Computed values

Sn$_3$In$_8$Tl$_4$Te$_{19}$ in C2; r2SCAN+rVV10; E$_{form}$ -0.3 eV per atom
FeO in Ama2; r2SCAN+U; theoretical smallest direct gap 0.83 eV
LiLa3Y3Al3Se14 in P3; r2SCAN+rVV10; ρ 5.32 g/cc; energy above the convex hull of competing phases 27 meV per atom; E$_{coh}$ per atom 5.01 eV per atom
Gd2Si2O7 in C2/m, (31-1) surface; DFT-r2SCAN; γ$_{surf}$ 1.2 J/m²
As$_2$Se$_2$S in C2/m; r2SCAN+rVV10; modulus of rigidity 20 GPa; modulus of elasticity 47 GPa
WTaC$_2$ in P$\bar{6}$m2; DFT-r2SCAN; rms Fermi velocity 4.50 10⁵ m/s; intraband plasma frequency for a-axis polarisation 5.15 eV; Drude plasma frequency for E ∥ b 5.15 eV; plasma frequency along the c axis 2.95 eV
Al$_2$Ca$_2$SrGe$_2$ in Immm; DFT-r2SCAN; intrinsic resistivity at 300 K 45 uOhm cm
K4MgBi2 in R-3m, temperature: 300; DFT-r2SCAN; max. principal κ$_L$ (300 K, BTE, r2SCAN) 0.86 W/(m K); Tr(κ$_L$)/3 of the isotopically pure material at room temperature (BTE, r2SCAN functional) 0.82 W/(m K); Γ$_{4ph}$/Γ$_{total}$ of heat-carrying phonons at room temperature (r2SCAN, BTE) 11.9 %; phonon mean free path at which the normalized cumulative κ$_L$ reaches 0.5 (BTE with r2SCAN, T = 300 K) 22.9 nm; lattice thermal conductivity along the a axis at room temperature from the Boltzmann transport equation with r2SCAN 0.86 W/(m K); κ$_{ph}$(300 K) parallel to b from the Peierls–Boltzmann equation at the r²SCAN level 0.86 W/(m K)